Calculated properties

pristine Rh(111), ordered monolayer of the thiol C7H8S (R-SH → RS* + ½ H2, R = benzyl), areal density 3.22 nm⁻², 1-molecule supercell
functional: BEEF-vdW on rev-vdW-DF2 geometries
remark: this kind of calculation missed its lab check; such changes were mostly too negative
change in work function on coating: -1.22 eV